Al3As2Sb (space group I-4m2) (+2.25% biaxial strain in the (110) plane, other dimensions held) was studied in PET-OMat-S+D3(BJ) (machine-learned potential), where its strain energy per atom equals 10.93 meV atom⁻¹ and its mean in-plane stress σ_∥ (positive = tensile) equals 3.004 GPa.
Within Stillinger-Weber (force field), sphalerite ZnSe (under uniaxial strain of +1.5% in the [110] direction) is found to have a strain energy per atom of 1.226 meV atom⁻¹ and a uniaxial tensile stress (negative in compression) of 1.195 GPa.
Within PET-MAD-S 1.6 (machine-learned potential), SnSSe (space group I4₁md) (uniaxial strain ∥ [110]: +1.5%, transverse dimensions constant) is found to have a strain energy per atom of 1.069 meV atom⁻¹ and a uniaxial tensile stress (negative in compression) of 0.917 GPa.
InPS3Se (space group P1) (-3% uniaxial strain along [001]) was studied in PET-OMAD-S+D3(BJ) (machine-learned potential), where its strain energy per atom equals 2.678 meV atom⁻¹ and its uniaxial tensile stress (negative in compression) equals -1.212 GPa.
Within DFT (LDA), H₄NF (space group P4̄3m) (+4.5% [110]/[001] shear strain) is found to have a strain energy per atom of 1.245 meV atom⁻¹ and a shear stress component of 1.642 GPa.
Nb₂MoO₈ (space group P1) ((001) biaxial strain, ε = +0.8%) was studied in DFT-PBEsol, where its strain energy per atom equals 1.161 meV atom⁻¹ and its mean in-plane stress σ_∥ (positive = tensile) equals 1.628 GPa.
Ga₃AlP₄ (space group R3m) (under uniaxial strain of -2.4% in the [0001] direction) was studied in DFT-r2SCAN, where its strain energy per atom equals 6.565 meV atom⁻¹ and its uniaxial tensile stress (negative in compression) equals -4.197 GPa.
InAl₃N₄ (space group P3m1) ((0001) biaxial strain, ε = +1.6%) was studied in DFT-r2SCAN, where its strain energy per atom equals 6.901 meV atom⁻¹ and its mean in-plane stress σ_∥ (positive = tensile) equals 5.931 GPa.